## ScZr5N6 (space group No. 12)
r2SCAN results
average net Bader charge per Sc atom: 1.79 e
average net Bader charge per Zr atom: 2.00 e
average net Bader charge per N atom: -1.97 e

## C8H10K4O13 (space group No. 5)
r²SCAN+rVV10 results
average net Bader charge per K atom: 0.88 e
average net Bader charge per H atom: 0.40 e
average net Bader charge per C atom: 1.13 e
average net Bader charge per O atom: -1.27 e

## MgScCrS4 (space group No. 74)
r2SCAN results
average net Bader charge per Mg atom: 1.68 e
average net Bader charge per Sc atom: 1.89 e
average net Bader charge per Cr atom: 1.45 e
average net Bader charge per S atom: -1.26 e

## Sr2ZrGeS5 (space group No. 36)
r2SCAN results
average net Bader charge per Sr atom: 1.55 e
average net Bader charge per Zr atom: 2.16 e
average net Bader charge per Ge atom: 0.91 e
average net Bader charge per S atom: -1.23 e

## K2Pb3Cl8 (space group C2/m)
r²SCAN+rVV10 results
average net Bader charge per K atom: 0.88 e
average net Bader charge per Pb atom: 1.32 e
average net Bader charge per Cl atom: -0.72 e

## Ba5NbN5 (space group No. 57)
r2SCAN results
average net Bader charge per Ba atom: 1.32 e
average net Bader charge per Nb atom: 2.16 e
average net Bader charge per N atom: -1.75 e

## Rb4NaAt5 (space group R-3m)
r²SCAN+rVV10 results
average net Bader charge per Rb atom: 0.80 e
average net Bader charge per Na atom: 0.87 e
average net Bader charge per At atom: -0.82 e

## Rb2SnTe2Se (space group P-1)
r²SCAN+rVV10 results
average net Bader charge per Rb atom: 0.80 e
average net Bader charge per Sn atom: 1.00 e
average net Bader charge per Te atom: -0.86 e
average net Bader charge per Se atom: -0.88 e

## Na2NiGaF7 (space group No. 74)
r²SCAN+U results
average net Bader charge per Na atom: 0.92 e
average net Bader charge per Ni atom: 1.50 e
average net Bader charge per Ga atom: 2.20 e
average net Bader charge per F atom: -0.79 e

## Sr4BiNTe (space group No. 63)
r²SCAN+rVV10 results
average net Bader charge per Sr atom: 1.39 e
average net Bader charge per Bi atom: -2.01 e
average net Bader charge per N atom: -2.01 e
average net Bader charge per Te atom: -1.55 e

## NiZnGa (space group No. 38)
r2SCAN results
average net Bader charge per Ni atom: -0.44 e
average net Bader charge per Zn atom: 0.20 e
average net Bader charge per Ga atom: 0.24 e

## YMgAl3 (space group No. 63)
r2SCAN results
average net Bader charge per Y atom: 1.41 e
average net Bader charge per Mg atom: 1.49 e
average net Bader charge per Al atom: -0.96 e

## YSbS3 (space group P21/m)
r²SCAN+rVV10 results
average net Bader charge per Y atom: 2.03 e
average net Bader charge per Sb atom: 1.26 e
average net Bader charge per S atom: -1.10 e

## ZrTiSbAs (space group No. 186)
r2SCAN results
average net Bader charge per Zr atom: 1.54 e
average net Bader charge per Ti atom: 1.38 e
average net Bader charge per Sb atom: -1.22 e
average net Bader charge per As atom: -1.70 e

## C18H20CoN4O6 (space group No. 2)
r²SCAN+rVV10 results
average net Bader charge per N atom: -1.33 e
average net Bader charge per H atom: 0.23 e
average net Bader charge per Co atom: 1.41 e
average net Bader charge per C atom: 0.39 e
average net Bader charge per O atom: -1.27 e

## Ba2Mg3Si4 (space group C2/m)
r2SCAN results
average net Bader charge per Ba atom: 1.17 e
average net Bader charge per Mg atom: 1.48 e
average net Bader charge per Si atom: -1.70 e

## K2PtH2F8 (space group No. 14)
r2SCAN results
average net Bader charge per K atom: 0.92 e
average net Bader charge per Pt atom: 2.01 e
average net Bader charge per H atom: 0.75 e
average net Bader charge per F atom: -0.67 e

## TaAsPCl13 (space group No. 36)
r²SCAN+rVV10 results
average net Bader charge per Ta atom: 2.62 e
average net Bader charge per As atom: 1.38 e
average net Bader charge per P atom: 2.98 e
average net Bader charge per Cl atom: -0.54 e

## Ba2CdBiP (space group P21/m)
r²SCAN+rVV10 results
average net Bader charge per Ba atom: 1.33 e
average net Bader charge per Cd atom: 0.08 e
average net Bader charge per Bi atom: -1.19 e
average net Bader charge per P atom: -1.55 e

## NbPtGe (space group No. 189)
r2SCAN results
average net Bader charge per Nb atom: 1.25 e
average net Bader charge per Pt atom: -1.09 e
average net Bader charge per Ge atom: -0.16 e

## La4Pd12As (space group Im-3m)
r2SCAN results
average net Bader charge per La atom: 1.55 e
average net Bader charge per Pd atom: -0.50 e
average net Bader charge per As atom: -0.24 e

## V2Ni3Pd4 (space group No. 12)
r2SCAN results
average net Bader charge per V atom: 1.24 e
average net Bader charge per Ni atom: -0.12 e
average net Bader charge per Pd atom: -0.53 e

## MnZrS3 (space group P21/m)
r2SCAN results
average net Bader charge per Mn atom: 1.29 e
average net Bader charge per Zr atom: 2.14 e
average net Bader charge per S atom: -1.14 e

## Nb2V4Ga3C3 (space group No. 15)
r2SCAN results
average net Bader charge per Nb atom: 1.34 e
average net Bader charge per V atom: 1.20 e
average net Bader charge per Ga atom: -0.68 e
average net Bader charge per C atom: -1.82 e

## Hf4AlGe (space group No. 124)
r2SCAN results
average net Bader charge per Hf atom: 0.73 e
average net Bader charge per Al atom: -1.30 e
average net Bader charge per Ge atom: -1.63 e

## K3RhF6 (space group No. 12)
r2SCAN results
average net Bader charge per K atom: 0.90 e
average net Bader charge per Rh atom: 1.65 e
average net Bader charge per F atom: -0.73 e

## C16H22N10O10 (space group No. 2)
r²SCAN+rVV10 results
average net Bader charge per C atom: 0.28 e
average net Bader charge per H atom: 0.11 e
average net Bader charge per O atom: -0.53 e
average net Bader charge per N atom: -0.15 e

## NiRh6Ir2 (space group No. 2)
r2SCAN results
average net Bader charge per Ni atom: 0.30 e
average net Bader charge per Rh atom: 0.01 e
average net Bader charge per Ir atom: -0.18 e

## Ba3As2 (barium arsenide) (space group No. 164)
r²SCAN+rVV10 results
average net Bader charge per Ba atom: 1.26 e
average net Bader charge per As atom: -1.89 e

## LiScBr4 (space group No. 10)
r²SCAN+rVV10 results
average net Bader charge per Li atom: 0.91 e
average net Bader charge per Sc atom: 1.92 e
average net Bader charge per Br atom: -0.71 e

## Sc4Ni3Pt2 (space group C2/m)
r2SCAN results
average net Bader charge per Sc atom: 1.58 e
average net Bader charge per Ni atom: -0.82 e
average net Bader charge per Pt atom: -1.92 e

## Ag2HfF8 (space group No. 164)
r2SCAN results
average net Bader charge per Ag atom: 1.32 e
average net Bader charge per Hf atom: 2.92 e
average net Bader charge per F atom: -0.69 e